{"compound": "Ni3Pd4(112) slab", "space_group": "#12", "method": "DFT (r2SCAN)", "vacuum work function [eV]": 4.8}
{"compound": "VW4Ge2Si", "space_group": "I4/mcm", "system": "(101) surface", "method": "DFT (PBEsol)", "vacuum work function [eV]": 4.6}